Calculated properties

clean W(110), reaction Hf(NEtMe)4 → Hf(NEtMe)3* + NEtMe* (Hf(NEtMe)4 = tetrakis(ethylmethylamido)hafnium) at a full inhibitor layer of butanethiol (bound by BuSH → C4H9* + S* + ½ H2; 2.7 per nm²), 1.48 nm² cell, gas at 10 Pa | transition-state theory on rev-vdW-DF2//r2SCAN+rVV10 (remark: not checked against measurements; its electronic state is in doubt; the inhibitors move aside, over an unknown barrier; with estimated vibrations) | log10 k_fwd (k_fwd in s⁻¹, adsorbed reactant) at 250 °C: -12.2
a-Al2O3 slab with 7.2 surface OH per nm², reaction Ru(cymene)(chd) → Ru(cymene)* + chd (Ru(cymene)(chd) = (1,3-cyclohexadiene)(p-cymene)ruthenium), 1.11 nm² cell, gas at 10 Pa | transition-state theory on rev-vdW-DF2//r2SCAN+rVV10 (remark: this method missed its lab check on sticking probabilities; a lower path may exist; crowded by its periodic images; includes a surface proton's move; one patch of a glass that a learned potential made; the products lie above the transition state; the saddle may be that of another motion; the slab has a lower form; with estimated vibrations) | log10 k_fwd (k_fwd in s⁻¹, adsorbed reactant) at 250 °C: -2.2
methylated amorphous SiO2 (a model of SiOCH), with 2.8 Si-CH3 and 1.4 OH per nm², reaction O-H* + Ru(tmm)(CO)3 → O-Ru(CO)3(tmm·H)* (Ru(tmm)(CO)3 = tricarbonyl(trimethylenemethane)ruthenium) at a full inhibitor layer of acetic acid (bound by AcOH + OH* → C2H3O2* + H2O; 0.7 per nm²), 1.45 nm² cell, gas at 10 Pa | transition-state theory on ωB97M-V//r2SCAN+rVV10 (remark: not checked against measurements; one patch of a glass that a learned potential made; the slab may have a lower form; with estimated vibrations) | log10 k_fwd (k_fwd in s⁻¹, adsorbed reactant) at 250 °C: -12.9
amorphous HfO2 with 6.7 OH per nm², reaction MoO2Cl2 → MoO2Cl* + Cl* at a full inhibitor layer of acetylacetone (enol) (bound by Hacac + OH* → C5H7O2* + H2O; 3.3 per nm²), less one molecule per cell,, 1.19 nm² cell, gas at 10 Pa | transition-state theory on HSE06-D3(BJ)//r2SCAN+rVV10 (remark: not checked against measurements; from a constrained structure, not a true saddle; one patch of a glass that a learned potential made; the top may be a constrained point on the way into the layer; with estimated vibrations) | log10 k_fwd (k_fwd in s⁻¹, adsorbed reactant) at 400 °C: 2.3
clean Cu(111), reaction Hf(OtBu)4 → Hf(OtBu)3* + OtBu* (Hf(OtBu)4 = tetrakis(tert-butoxo)hafnium) at a full inhibitor layer of ethanol (bound by EtOH → C2H5O* + ½ H2; 4.7 per nm²), less one molecule per cell,, 1.48 nm² cell, gas at 10 Pa | transition-state theory on rev-vdW-DF2//r2SCAN+rVV10 (remark: not checked against measurements; includes a rearrangement of the surface; the inhibitors move aside, over an unknown barrier; with estimated vibrations) | log10 k_fwd (k_fwd in s⁻¹, adsorbed reactant) at 250 °C: -2.1
amorphous Ta2O5 with 4.7 OH per nm², reaction O-[C4H12NSi]* + MoO2Cl2 → O-MoOCl2(O[C4H12NSi])* at a full inhibitor layer of bis(dimethylamino)dimethylsilane (bound by SiMe2(NMe2)2 + H* → SiC4H12N* + C2H7N; 3.1 per nm²), 1.27 nm² cell, gas at 10 Pa | transition-state theory on HSE06-D3(BJ)//r2SCAN+rVV10 (remark: not checked against measurements; one patch of a glass that a learned potential made; the slab has a lower form; with estimated vibrations) | log10 k_fwd (k_fwd in s⁻¹, adsorbed reactant) at 400 °C: -4.7
clean Ru(0001), reaction [C5H6O2]H* + AlMe2(OiPr) → [C5H6O2]AlMe(OiPr)* + CH4 (AlMe2(OiPr) = isopropoxodimethylaluminium) at a full inhibitor layer of acetylacetone (enol) (bound by Hacac → C5H7O2* + ½ H2; 2.5 per nm²), 1.57 nm² cell, gas at 10 Pa | transition-state theory on optB88-vdW//r2SCAN+rVV10 (remark: not checked against measurements; with estimated vibrations) | log10 k_fwd (k_fwd in s⁻¹, adsorbed reactant) at 250 °C: 0.6
non-crystalline Si3N4 with 4.3 surface NH2 and 4.3 surface NH per square nanometer, reaction [C5H9O2]* + HfCl4 → Cl* + [C5H9O2]HfCl3 at a full inhibitor layer of pivalic acid (bound by tBuCOOH + NH2* → C5H9O2* + NH3; 3.4 per nm²), 1.16 nm² cell, gas at 10 Pa | transition-state theory on HSE06-D3(BJ)//r2SCAN+rVV10 (remark: not checked against measurements; from a constrained structure, not a true saddle; its edge-sharing tetrahedra may be unusually reactive; one patch of a glass that a learned potential made; the slab has a lower form; with estimated vibrations) | log10 k_fwd (k_fwd in s⁻¹, adsorbed reactant) at 250 °C: -25.1
clean Mo(110), reaction [C6H17N2Si]* + Mo(C6H6)2 → [C6H17N2Si]Mo(C6H6)* + C6H6 at a full inhibitor layer of bis(dimethylamino)dimethylsilane (bound by SiMe2(NMe2)2 → SiC6H17N2* + ½ H2; 2.0 per nm²), 1.54 nm² cell, gas at 10 Pa | transition-state theory on rev-vdW-DF2//r2SCAN+rVV10 (remark: not checked against measurements; a spectator ligand has slipped on or left its metal; from a constrained structure, not a true saddle; with estimated vibrations) | log10 k_fwd (k_fwd in s⁻¹, adsorbed reactant) at 250 °C: -10.7
clean TiN (100) facet, reaction MoOF4 → MoOF3* + F* at a full inhibitor layer of acetic acid (bound by AcOH → C2H3O2* + ½ H2; 5.6 per nm²), 1.78 nm² cell, gas at 10 Pa | transition-state theory on optB88-vdW//r2SCAN+rVV10 (remark: not checked against measurements; each molecule is taken to wait as the bound ion; from a constrained structure, not a true saddle; its electronic state is in doubt; the adsorbed precursor is ionized, so this holds only at about one per cell; the inhibitors move aside, over an unknown barrier; with estimated vibrations) | log10 k_fwd (k_fwd in s⁻¹, adsorbed reactant) at 400 °C: 2.9